DFT results

atomic chlorine on the bare RuO₂(110) surface, at an adsorbate coverage of 0.85 per square nanometre; r2SCAN+rVV10 (remark: this method missed its lab check; the slab's magnetism is unchecked; the slab's magnetism is probably much exaggerated); E_slab+ads − E_slab − E_ads,free: -2.98 eV; E_ads (vs. ½ Cl₂): -1.67 eV
SiH(NMe2)3 adsorbed on fluorinated monoclinic HfO2(-111), with 18.3 F per nm², intact molecule, surface coverage 0.76 nm^-2; rev-vdW-DF2//r2SCAN+rVV10 (remark: not checked against measurements; the surface is metastable, as it has a lower form; a bond of the surface opens); E_slab+ads − E_slab − E_ads,free: -1.67 eV
hexafluoroacetylacetone (enol) adsorbed on Si0.5Ge0.5(100)-(2×1), with one H on each dimer atom, intact molecule, surface coverage 0.82 nm^-2; RPBE-D3//r2SCAN+rVV10 (remark: not checked against measurements; one random arrangement of the alloy; at best metastable, as a reacted form is lower in r2SCAN+rVV10); E_slab+ads − E_slab − E_ads,free: -0.28 eV
imidazole adsorbed on α-cristobalite SiO2(101) with 2.4 OSiMe3 and 2.4 OH per nm², intact molecule, surface coverage 0.61 nm^-2; rev-vdW-DF2//r2SCAN+rVV10 (remark: not checked against measurements; one of several forms of this termination); E_slab+ads − E_slab − E_ads,free: -0.81 eV